Relaxed structures from a DFT study of Mo(NH3)P(PF3)3 adsorbed on Mo/N-terminated β-Mo2N(001)

They can include metastable forms and reference structures, such as a clean host or a free molecule. Learned potentials proposed many of the starting structures, and made any amorphous part.

A slab (F9H3Mo109N55P4), relaxed in rev-vdW-DF2 with the first 108 atoms held:
180
Lattice="12.7318 0 0 0 12.7318 0 0 0 30" pbc="T T F"
Mo 2.132 0 6
Mo 6.376 0 6
Mo 10.62 0 6
Mo 2.132 4.244 6
Mo 6.376 4.244 6
Mo 10.62 4.244 6
Mo 2.132 8.488 6
Mo 6.376 8.488 6
Mo 10.62 8.488 6
N 0.01 0 6.094
N 4.254 0 6.094
N 8.498 0 6.094
N 0.01 4.244 6.094
N 4.254 4.244 6.094
N 8.498 4.244 6.094
N 0.01 8.488 6.094
N 4.254 8.488 6.094
N 8.498 8.488 6.094
Mo 0.01 2.122 6.189
Mo 4.254 2.122 6.189
Mo 8.498 2.122 6.189
Mo 0.01 6.366 6.189
Mo 4.254 6.366 6.189
Mo 8.498 6.366 6.189
Mo 0.01 10.61 6.189
Mo 4.254 10.61 6.189
Mo 8.498 10.61 6.189
Mo 2.132 2.122 7.997
Mo 6.376 2.122 7.997
Mo 10.62 2.122 7.997
Mo 2.132 6.366 7.997
Mo 6.376 6.366 7.997
Mo 10.62 6.366 7.997
Mo 2.132 10.61 7.997
Mo 6.376 10.61 7.997
Mo 10.62 10.61 7.997
N 2.132 0 8.091
N 6.376 0 8.091
N 10.62 0 8.091
N 2.132 4.244 8.091
N 6.376 4.244 8.091
N 10.62 4.244 8.091
N 2.132 8.488 8.091
N 6.376 8.488 8.091
N 10.62 8.488 8.091
Mo 0.01 0 8.185
Mo 4.254 0 8.185
Mo 8.498 0 8.185
Mo 0.01 4.244 8.185
Mo 4.254 4.244 8.185
Mo 8.498 4.244 8.185
Mo 0.01 8.488 8.185
Mo 4.254 8.488 8.185
Mo 8.498 8.488 8.185
Mo 0.01 2.122 9.993
Mo 4.254 2.122 9.993
Mo 8.498 2.122 9.993
Mo 0.01 6.366 9.993
Mo 4.254 6.366 9.993
Mo 8.498 6.366 9.993
Mo 0.01 10.61 9.993
Mo 4.254 10.61 9.993
Mo 8.498 10.61 9.993
N 2.132 2.122 10.088
N 6.376 2.122 10.088
N 10.62 2.122 10.088
N 2.132 6.366 10.088
N 6.376 6.366 10.088
N 10.62 6.366 10.088
N 2.132 10.61 10.088
N 6.376 10.61 10.088
N 10.62 10.61 10.088
Mo 2.132 0 10.182
Mo 6.376 0 10.182
Mo 10.62 0 10.182
Mo 2.132 4.244 10.182
Mo 6.376 4.244 10.182
Mo 10.62 4.244 10.182
Mo 2.132 8.488 10.182
Mo 6.376 8.488 10.182
Mo 10.62 8.488 10.182
Mo 0.01 0 11.99
Mo 4.254 0 11.99
Mo 8.498 0 11.99
Mo 0.01 4.244 11.99
Mo 4.254 4.244 11.99
Mo 8.498 4.244 11.99
Mo 0.01 8.488 11.99
Mo 4.254 8.488 11.99
Mo 8.498 8.488 11.99
N 0.01 2.122 12.084
N 4.254 2.122 12.084
N 8.498 2.122 12.084
N 0.01 6.366 12.084
N 4.254 6.366 12.084
N 8.498 6.366 12.084
N 0.01 10.61 12.084
N 4.254 10.61 12.084
N 8.498 10.61 12.084
Mo 2.132 2.122 12.178
Mo 6.376 2.122 12.178
Mo 10.62 2.122 12.178
Mo 2.132 6.366 12.178
Mo 6.376 6.366 12.178
Mo 10.62 6.366 12.178
Mo 2.132 10.61 12.178
Mo 6.376 10.61 12.178
Mo 10.62 10.61 12.178
N 4.252 0.004 14.026
N 4.261 4.236 14.047
N 0.005 0.01 14.067
N 0.003 4.24 14.065
N 8.487 4.248 14.058
N 0.007 8.491 14.058
Mo 2.13 8.486 14.148
N 4.246 8.487 14.056
Mo 6.369 8.497 14.142
N 8.493 8.492 14.051
Mo 10.622 8.489 14.14
Mo 6.379 12.702 14.084
N 8.496 12.726 14.06
Mo 2.142 0.025 14.159
Mo 10.604 0.024 14.178
Mo 4.161 2.124 14.249
Mo 8.539 2.124 14.202
Mo 2.147 4.232 14.156
Mo 6.378 4.243 14.169
Mo 10.601 4.227 14.165
Mo 8.486 6.373 14.242
Mo 8.486 10.61 14.248
Mo 0.029 2.126 14.265
Mo 0.004 6.368 14.261
Mo 4.259 6.354 14.266
Mo 4.264 10.62 14.267
Mo 12.723 10.615 14.265
Mo 2.139 2.132 15.985
Mo 6.407 2.113 15.972
Mo 10.533 2.126 16.041
Mo 2.121 6.377 15.964
Mo 6.37 6.391 15.964
Mo 10.59 6.376 15.974
Mo 4.266 8.497 16.048
Mo 8.501 8.473 16.046
Mo 2.112 10.6 15.961
Mo 6.373 10.605 15.963
Mo 10.6 10.606 15.973
Mo 4.234 0.002 16.056
Mo 8.533 0.106 16.09
Mo 8.585 4.149 16.079
Mo 4.249 4.247 16.084
Mo 0.021 4.287 16.057
Mo 0.003 8.494 16.056
Mo 0.007 12.703 16.061
N 6.356 12.674 16.195
N 2.127 4.262 16.305
N 6.372 4.308 16.334
N 10.692 4.285 16.324
N 2.138 8.489 16.312
N 6.381 8.495 16.314
N 10.616 8.493 16.306
N 2.119 12.725 16.304
N 10.659 12.697 16.331
P 8.338 2.15 17.572
F 4.422 0.45 18.292
F 2.877 2.267 18.295
H 8.057 5.829 18.292
Mo 6.192 3.547 18.471
P 4.485 2.091 18.716
N 7.848 5.149 19.05
F 3.19 5.197 19.14
H 8.739 4.68 19.261
F 5.095 6.658 19.29
P 4.754 5.088 19.415
H 7.597 5.7 19.881
F 4.051 1.719 20.212
P 6.903 2.594 20.474
F 7.073 1.027 20.586
F 8.364 2.994 20.973
F 4.615 5.114 21.003
F 6.165 2.796 21.855

A slab (F9H3Mo109N55P4), relaxed in rev-vdW-DF2 with the first 108 atoms held:
180
Lattice="12.7318 0 0 0 12.7318 0 0 0 30" pbc="T T F"
Mo 2.132 0 6
Mo 6.376 0 6
Mo 10.62 0 6
Mo 2.132 4.244 6
Mo 6.376 4.244 6
Mo 10.62 4.244 6
Mo 2.132 8.488 6
Mo 6.376 8.488 6
Mo 10.62 8.488 6
N 0.01 0 6.094
N 4.254 0 6.094
N 8.498 0 6.094
N 0.01 4.244 6.094
N 4.254 4.244 6.094
N 8.498 4.244 6.094
N 0.01 8.488 6.094
N 4.254 8.488 6.094
N 8.498 8.488 6.094
Mo 0.01 2.122 6.189
Mo 4.254 2.122 6.189
Mo 8.498 2.122 6.189
Mo 0.01 6.366 6.189
Mo 4.254 6.366 6.189
Mo 8.498 6.366 6.189
Mo 0.01 10.61 6.189
Mo 4.254 10.61 6.189
Mo 8.498 10.61 6.189
Mo 2.132 2.122 7.997
Mo 6.376 2.122 7.997
Mo 10.62 2.122 7.997
Mo 2.132 6.366 7.997
Mo 6.376 6.366 7.997
Mo 10.62 6.366 7.997
Mo 2.132 10.61 7.997
Mo 6.376 10.61 7.997
Mo 10.62 10.61 7.997
N 2.132 0 8.091
N 6.376 0 8.091
N 10.62 0 8.091
N 2.132 4.244 8.091
N 6.376 4.244 8.091
N 10.62 4.244 8.091
N 2.132 8.488 8.091
N 6.376 8.488 8.091
N 10.62 8.488 8.091
Mo 0.01 0 8.185
Mo 4.254 0 8.185
Mo 8.498 0 8.185
Mo 0.01 4.244 8.185
Mo 4.254 4.244 8.185
Mo 8.498 4.244 8.185
Mo 0.01 8.488 8.185
Mo 4.254 8.488 8.185
Mo 8.498 8.488 8.185
Mo 0.01 2.122 9.993
Mo 4.254 2.122 9.993
Mo 8.498 2.122 9.993
Mo 0.01 6.366 9.993
Mo 4.254 6.366 9.993
Mo 8.498 6.366 9.993
Mo 0.01 10.61 9.993
Mo 4.254 10.61 9.993
Mo 8.498 10.61 9.993
N 2.132 2.122 10.088
N 6.376 2.122 10.088
N 10.62 2.122 10.088
N 2.132 6.366 10.088
N 6.376 6.366 10.088
N 10.62 6.366 10.088
N 2.132 10.61 10.088
N 6.376 10.61 10.088
N 10.62 10.61 10.088
Mo 2.132 0 10.182
Mo 6.376 0 10.182
Mo 10.62 0 10.182
Mo 2.132 4.244 10.182
Mo 6.376 4.244 10.182
Mo 10.62 4.244 10.182
Mo 2.132 8.488 10.182
Mo 6.376 8.488 10.182
Mo 10.62 8.488 10.182
Mo 0.01 0 11.99
Mo 4.254 0 11.99
Mo 8.498 0 11.99
Mo 0.01 4.244 11.99
Mo 4.254 4.244 11.99
Mo 8.498 4.244 11.99
Mo 0.01 8.488 11.99
Mo 4.254 8.488 11.99
Mo 8.498 8.488 11.99
N 0.01 2.122 12.084
N 4.254 2.122 12.084
N 8.498 2.122 12.084
N 0.01 6.366 12.084
N 4.254 6.366 12.084
N 8.498 6.366 12.084
N 0.01 10.61 12.084
N 4.254 10.61 12.084
N 8.498 10.61 12.084
Mo 2.132 2.122 12.178
Mo 6.376 2.122 12.178
Mo 10.62 2.122 12.178
Mo 2.132 6.366 12.178
Mo 6.376 6.366 12.178
Mo 10.62 6.366 12.178
Mo 2.132 10.61 12.178
Mo 6.376 10.61 12.178
Mo 10.62 10.61 12.178
N 8.5 0.007 14.045
N 0.007 4.25 14.024
N 0.016 0.002 14.056
N 4.254 0.002 14.058
Mo 10.629 0.019 14.13
N 8.497 4.244 14.059
Mo 10.616 4.211 14.075
N 4.255 4.253 14.068
N 4.253 8.487 14.06
N 8.506 8.493 14.066
N 12.729 8.482 14.056
Mo 6.371 12.728 14.141
Mo 8.504 2.124 14.246
Mo 2.117 4.263 14.158
Mo 6.392 4.268 14.171
Mo 8.445 6.375 14.203
Mo 2.112 8.483 14.159
Mo 6.392 8.481 14.157
Mo 10.617 8.485 14.186
Mo 8.488 10.619 14.235
Mo 2.131 12.729 14.15
Mo 0.004 2.135 14.269
Mo 4.264 2.128 14.265
Mo 0.091 6.37 14.261
Mo 4.211 6.373 14.256
Mo 0.01 10.591 14.269
Mo 4.26 10.612 14.263
Mo 10.602 10.636 15.929
Mo 2.155 2.111 15.961
Mo 6.384 2.118 15.971
Mo 10.617 2.117 15.957
Mo 10.579 6.321 15.989
Mo 2.165 6.378 15.979
Mo 6.461 6.385 16.049
Mo 2.139 10.616 15.973
Mo 6.398 10.621 15.979
Mo 8.498 12.724 16.037
Mo 12.73 12.726 16.049
Mo 4.264 0.006 16.055
Mo 4.261 4.232 16.061
Mo 0.061 4.264 16.055
Mo 8.448 4.343 16.086
Mo 8.473 8.411 16.102
Mo 0.02 8.484 16.115
Mo 4.248 8.523 16.056
N 10.645 4.18 16.178
N 2.129 0 16.312
N 6.383 0.006 16.308
N 10.614 0.002 16.3
N 2.157 4.248 16.316
N 6.333 4.205 16.326
N 2.147 8.497 16.322
N 6.327 8.54 16.301
N 10.656 8.52 16.358
P 8.52 6.398 17.557
F 12.708 4.645 18.27
Mo 10.779 7.65 18.44
H 11.043 10.51 18.525
H 9.405 10.224 18.567
P 11.434 5.538 18.944
F 10.478 4.272 19.041
F 1.434 7.283 19.008
N 10.31 9.917 18.958
F 0.812 9.624 19.22
P 0.127 8.165 19.301
H 10.307 10.162 19.957
F 12.069 5.325 20.394
P 9.565 7.422 20.421
F 8.222 8.271 20.516
F 8.986 6.053 20.944
F 0.286 8.078 20.889
F 10.18 7.917 21.798

A slab (F9H3Mo109N55P4), relaxed in rev-vdW-DF2 with the first 108 atoms held:
180
Lattice="12.7318 0 0 0 12.7318 0 0 0 30" pbc="T T F"
Mo 2.132 0 6
Mo 6.376 0 6
Mo 10.62 0 6
Mo 2.132 4.244 6
Mo 6.376 4.244 6
Mo 10.62 4.244 6
Mo 2.132 8.488 6
Mo 6.376 8.488 6
Mo 10.62 8.488 6
N 0.01 0 6.094
N 4.254 0 6.094
N 8.498 0 6.094
N 0.01 4.244 6.094
N 4.254 4.244 6.094
N 8.498 4.244 6.094
N 0.01 8.488 6.094
N 4.254 8.488 6.094
N 8.498 8.488 6.094
Mo 0.01 2.122 6.189
Mo 4.254 2.122 6.189
Mo 8.498 2.122 6.189
Mo 0.01 6.366 6.189
Mo 4.254 6.366 6.189
Mo 8.498 6.366 6.189
Mo 0.01 10.61 6.189
Mo 4.254 10.61 6.189
Mo 8.498 10.61 6.189
Mo 2.132 2.122 7.997
Mo 6.376 2.122 7.997
Mo 10.62 2.122 7.997
Mo 2.132 6.366 7.997
Mo 6.376 6.366 7.997
Mo 10.62 6.366 7.997
Mo 2.132 10.61 7.997
Mo 6.376 10.61 7.997
Mo 10.62 10.61 7.997
N 2.132 0 8.091
N 6.376 0 8.091
N 10.62 0 8.091
N 2.132 4.244 8.091
N 6.376 4.244 8.091
N 10.62 4.244 8.091
N 2.132 8.488 8.091
N 6.376 8.488 8.091
N 10.62 8.488 8.091
Mo 0.01 0 8.185
Mo 4.254 0 8.185
Mo 8.498 0 8.185
Mo 0.01 4.244 8.185
Mo 4.254 4.244 8.185
Mo 8.498 4.244 8.185
Mo 0.01 8.488 8.185
Mo 4.254 8.488 8.185
Mo 8.498 8.488 8.185
Mo 0.01 2.122 9.993
Mo 4.254 2.122 9.993
Mo 8.498 2.122 9.993
Mo 0.01 6.366 9.993
Mo 4.254 6.366 9.993
Mo 8.498 6.366 9.993
Mo 0.01 10.61 9.993
Mo 4.254 10.61 9.993
Mo 8.498 10.61 9.993
N 2.132 2.122 10.088
N 6.376 2.122 10.088
N 10.62 2.122 10.088
N 2.132 6.366 10.088
N 6.376 6.366 10.088
N 10.62 6.366 10.088
N 2.132 10.61 10.088
N 6.376 10.61 10.088
N 10.62 10.61 10.088
Mo 2.132 0 10.182
Mo 6.376 0 10.182
Mo 10.62 0 10.182
Mo 2.132 4.244 10.182
Mo 6.376 4.244 10.182
Mo 10.62 4.244 10.182
Mo 2.132 8.488 10.182
Mo 6.376 8.488 10.182
Mo 10.62 8.488 10.182
Mo 0.01 0 11.99
Mo 4.254 0 11.99
Mo 8.498 0 11.99
Mo 0.01 4.244 11.99
Mo 4.254 4.244 11.99
Mo 8.498 4.244 11.99
Mo 0.01 8.488 11.99
Mo 4.254 8.488 11.99
Mo 8.498 8.488 11.99
N 0.01 2.122 12.084
N 4.254 2.122 12.084
N 8.498 2.122 12.084
N 0.01 6.366 12.084
N 4.254 6.366 12.084
N 8.498 6.366 12.084
N 0.01 10.61 12.084
N 4.254 10.61 12.084
N 8.498 10.61 12.084
Mo 2.132 2.122 12.178
Mo 6.376 2.122 12.178
Mo 10.62 2.122 12.178
Mo 2.132 6.366 12.178
Mo 6.376 6.366 12.178
Mo 10.62 6.366 12.178
Mo 2.132 10.61 12.178
Mo 6.376 10.61 12.178
Mo 10.62 10.61 12.178
N 8.496 0.007 14.045
N 4.257 4.25 14.024
N 0.01 0.003 14.058
N 4.248 0.002 14.056
Mo 6.367 0.019 14.13
Mo 6.38 4.211 14.075
N 8.498 4.244 14.059
N 0.008 4.253 14.067
N 0.011 8.487 14.06
N 4.266 8.482 14.056
N 8.49 8.493 14.066
Mo 10.625 12.729 14.141
Mo 8.492 2.124 14.246
Mo 2.147 4.263 14.158
Mo 10.604 4.268 14.171
Mo 8.551 6.376 14.203
Mo 2.152 8.483 14.159
Mo 6.379 8.485 14.186
Mo 10.604 8.481 14.156
Mo 8.508 10.619 14.235
Mo 2.133 12.73 14.15
Mo 0 2.128 14.265
Mo 4.26 2.135 14.269
Mo 0.053 6.373 14.256
Mo 4.173 6.37 14.261
Mo 0.004 10.612 14.263
Mo 4.254 10.592 14.269
Mo 6.394 10.636 15.929
Mo 2.109 2.112 15.961
Mo 6.379 2.117 15.957
Mo 10.612 2.118 15.971
Mo 6.416 6.321 15.989
Mo 2.099 6.378 15.978
Mo 10.535 6.385 16.049
Mo 2.125 10.617 15.973
Mo 10.598 10.621 15.979
Mo 4.266 12.726 16.049
Mo 8.497 12.724 16.037
Mo 0 0.006 16.055
Mo 0.003 4.233 16.061
Mo 4.204 4.264 16.055
Mo 8.547 4.343 16.086
Mo 8.521 8.412 16.102
Mo 0.016 8.522 16.056
Mo 4.243 8.484 16.115
N 6.351 4.18 16.179
N 2.135 0.001 16.311
N 6.382 0.002 16.301
N 10.613 0.006 16.308
N 2.107 4.248 16.316
N 10.663 4.205 16.326
N 2.116 8.497 16.323
N 10.668 8.541 16.3
N 6.34 8.52 16.357
P 8.476 6.399 17.556
F 4.29 4.648 18.271
Mo 6.216 7.654 18.438
H 5.938 10.51 18.522
H 7.578 10.235 18.573
P 5.564 5.542 18.945
F 6.52 4.276 19.044
F 2.83 7.284 19.012
N 6.672 9.923 18.959
F 3.453 9.625 19.219
P 4.137 8.167 19.302
H 6.667 10.168 19.958
F 4.927 5.329 20.395
P 7.436 7.435 20.417
F 8.787 8.271 20.498
F 3.981 8.084 20.891
F 8.001 6.066 20.956
F 6.829 7.955 21.789

A slab (F9H3Mo109N55P4), relaxed in rev-vdW-DF2 with the first 108 atoms held:
180
Lattice="12.7318 0 0 0 12.7318 0 0 0 30" pbc="T T F"
Mo 2.132 0 6
Mo 6.376 0 6
Mo 10.62 0 6
Mo 2.132 4.244 6
Mo 6.376 4.244 6
Mo 10.62 4.244 6
Mo 2.132 8.488 6
Mo 6.376 8.488 6
Mo 10.62 8.488 6
N 0.01 0 6.094
N 4.254 0 6.094
N 8.498 0 6.094
N 0.01 4.244 6.094
N 4.254 4.244 6.094
N 8.498 4.244 6.094
N 0.01 8.488 6.094
N 4.254 8.488 6.094
N 8.498 8.488 6.094
Mo 0.01 2.122 6.189
Mo 4.254 2.122 6.189
Mo 8.498 2.122 6.189
Mo 0.01 6.366 6.189
Mo 4.254 6.366 6.189
Mo 8.498 6.366 6.189
Mo 0.01 10.61 6.189
Mo 4.254 10.61 6.189
Mo 8.498 10.61 6.189
Mo 2.132 2.122 7.997
Mo 6.376 2.122 7.997
Mo 10.62 2.122 7.997
Mo 2.132 6.366 7.997
Mo 6.376 6.366 7.997
Mo 10.62 6.366 7.997
Mo 2.132 10.61 7.997
Mo 6.376 10.61 7.997
Mo 10.62 10.61 7.997
N 2.132 0 8.091
N 6.376 0 8.091
N 10.62 0 8.091
N 2.132 4.244 8.091
N 6.376 4.244 8.091
N 10.62 4.244 8.091
N 2.132 8.488 8.091
N 6.376 8.488 8.091
N 10.62 8.488 8.091
Mo 0.01 0 8.185
Mo 4.254 0 8.185
Mo 8.498 0 8.185
Mo 0.01 4.244 8.185
Mo 4.254 4.244 8.185
Mo 8.498 4.244 8.185
Mo 0.01 8.488 8.185
Mo 4.254 8.488 8.185
Mo 8.498 8.488 8.185
Mo 0.01 2.122 9.993
Mo 4.254 2.122 9.993
Mo 8.498 2.122 9.993
Mo 0.01 6.366 9.993
Mo 4.254 6.366 9.993
Mo 8.498 6.366 9.993
Mo 0.01 10.61 9.993
Mo 4.254 10.61 9.993
Mo 8.498 10.61 9.993
N 2.132 2.122 10.088
N 6.376 2.122 10.088
N 10.62 2.122 10.088
N 2.132 6.366 10.088
N 6.376 6.366 10.088
N 10.62 6.366 10.088
N 2.132 10.61 10.088
N 6.376 10.61 10.088
N 10.62 10.61 10.088
Mo 2.132 0 10.182
Mo 6.376 0 10.182
Mo 10.62 0 10.182
Mo 2.132 4.244 10.182
Mo 6.376 4.244 10.182
Mo 10.62 4.244 10.182
Mo 2.132 8.488 10.182
Mo 6.376 8.488 10.182
Mo 10.62 8.488 10.182
Mo 0.01 0 11.99
Mo 4.254 0 11.99
Mo 8.498 0 11.99
Mo 0.01 4.244 11.99
Mo 4.254 4.244 11.99
Mo 8.498 4.244 11.99
Mo 0.01 8.488 11.99
Mo 4.254 8.488 11.99
Mo 8.498 8.488 11.99
N 0.01 2.122 12.084
N 4.254 2.122 12.084
N 8.498 2.122 12.084
N 0.01 6.366 12.084
N 4.254 6.366 12.084
N 8.498 6.366 12.084
N 0.01 10.61 12.084
N 4.254 10.61 12.084
N 8.498 10.61 12.084
Mo 2.132 2.122 12.178
Mo 6.376 2.122 12.178
Mo 10.62 2.122 12.178
Mo 2.132 6.366 12.178
Mo 6.376 6.366 12.178
Mo 10.62 6.366 12.178
Mo 2.132 10.61 12.178
Mo 6.376 10.61 12.178
Mo 10.62 10.61 12.178
Mo 10.607 8.471 13.921
Mo 10.624 4.189 14.004
N 8.491 8.496 14.049
N 0.01 12.729 14.02
N 8.504 12.727 14.049
N 4.26 0.006 14.055
Mo 10.636 0.001 14.108
N 8.503 4.237 14.055
N 0 4.255 14.079
N 4.255 4.263 14.066
N 4.234 8.48 14.063
N 12.704 8.504 14.091
Mo 2.128 12.727 14.107
Mo 2.094 4.287 14.175
Mo 6.401 4.277 14.182
Mo 0.054 6.377 14.213
Mo 8.4 6.374 14.187
Mo 2.098 8.448 14.178
Mo 6.379 8.463 14.156
Mo 8.427 10.625 14.227
Mo 6.373 12.704 14.153
Mo 4.248 2.143 14.265
Mo 8.556 2.126 14.252
Mo 12.73 2.094 14.263
Mo 4.224 6.368 14.267
Mo 0.034 10.641 14.253
Mo 4.255 10.617 14.264
Mo 2.186 2.111 15.95
Mo 10.589 2.125 15.948
Mo 4.307 0.041 16.049
Mo 8.482 0.013 16.037
Mo 6.408 2.118 15.957
Mo 10.579 6.302 16.018
Mo 6.471 6.379 16.041
N 10.575 8.487 15.96
Mo 6.416 10.617 15.978
Mo 2.17 10.661 15.962
Mo 12.707 0.059 16.125
Mo 4.283 4.205 16.056
N 10.607 4.153 16.088
Mo 8.44 4.369 16.085
Mo 2.177 6.358 16.131
Mo 8.427 8.424 16.077
Mo 0.123 8.492 16.121
Mo 4.255 8.557 16.051
Mo 10.75 10.577 16.144
N 2.157 0.017 16.227
N 10.593 0.01 16.234
Mo 0.098 4.304 16.173
N 6.392 0 16.337
N 2.21 4.194 16.304
N 6.342 4.211 16.345
N 6.304 8.531 16.337
N 2.206 8.582 16.326
P 12.57 6.485 17.423
P 8.614 6.45 17.587
F 12.678 3.516 17.941
F 0.021 0.401 18.004
F 2.879 6.39 17.955
Mo 10.479 8.226 18.046
P 11.692 10.237 18.296
H 8.493 10.111 18.617
F 0.53 10.366 18.716
F 0.284 6.2 18.97
N 8.905 9.399 19.234
F 11.192 11.175 19.532
H 8.146 8.798 19.57
H 9.307 9.889 20.041
P 10.817 7.267 20.233
F 10.743 5.715 20.453
F 12.076 7.585 21.117
F 9.716 7.682 21.311
